splitting of W(CH<sub>3</sub>)<sub>6</sub>* into co-products W(CH<sub>3</sub>)<sub>5</sub>* and CH<sub>3</sub>* on the (110) face of tungsten by rev-vdW-DF2 => W–C distance in the transition state, breaking bond 2.31 Å, magnitude of the imaginary vibrational wavenumber at the saddle point, slab kept rigid 56 cm-1, transition-state net Bader charge of the adsorbate -0.19 e, change in forward activation energy on including zero-point energy -0.02 eV
decomposition of surface-bound W(CH<sub>3</sub>NCH<sub>2</sub>) to W* and CH<sub>3</sub>NCH<sub>2</sub>* on Si-terminated tetragonal WSi<sub>2</sub> (112) by rev-vdW-DF2 (remark: an earlier saddle may be higher) => W–C distance in the transition state, breaking bond 3.20 Å, magnitude of the imaginary vibrational wavenumber at the saddle point, slab kept rigid 57 cm-1, transition-state net Bader charge of the adsorbate -0.51 e, change in forward activation energy on including zero-point energy -0.02 eV